Calculated properties

Formula	Space group	System	Theory	Remark	Result
In7P4As2Sb	No. 8	point defect V_In (q = 0) (site 6 of 7), calculated in a cell of 42 atoms	r2SCAN meta-GGA	-	mean outward shift of the defect site's first shell of neighbours -0.195 Å; largest shift of a host atom 0.472 Å
NaCl-type scandium phosphide	-	point defect V_P (q = 0), 32-atom supercell, P-rich conditions	BEEF-vdW	doubtful: it includes the strain energy of another functional's geometry	defect formation energy 2.92 eV
ZnIrLa	No. 157	-	mBEEF	-	density of states within about 0.4 eV of the Fermi level 0.483 states/eV per atom
Al4Ga4N7As	No. 8	point defect Zn_Al (site 1 of 4), 1 out of 8	HSE06 hybrid DFT	-	density of states within about 0.4 eV of the Fermi level 0.013 states/eV per atom
ordered Bi2S1.5Te1.5	No. 8	point defect Te_Bi (q = 0) (site 3 of 4), calculated in a cell of 30 atoms	DFT-LDA	doubtful	net spin moment of the cell 0.457 μB; largest spin moment on one atom 0.074 μB
RhTa	No. 129	point defect O_i (q = 0), calculated in a cell of 32 atoms	DFT (PBEsol)	-	density of states within about 0.4 eV of the Fermi level 0.802 states/eV per atom
RuTaSi	No. 11	-	MACE-MPA-0 (machine-learned potential)	without LO-TO splitting	top optical phonon 403 cm⁻¹
(110)-oriented AgPdSc2 surface	No. 123	9.4 Å thick	HSE06 hybrid DFT	-	work function 3.41 eV